crystal, system, functional, shortest H···Cl hydrogen-bond distance (surface O-H donor) [angstrom], largest adsorption-induced change in C-Cl bond length [angstrom], largest adsorption-induced change in C-H bond length [angstrom]
CH3Cl on hydroxylated α-cristobalite SiO2(101) with 4.9 Q3 silanols per nm², "non-dissociative adsorption, θ = 0.61 nm⁻²", r²SCAN+rVV10, 2.19, 0.012, 0.002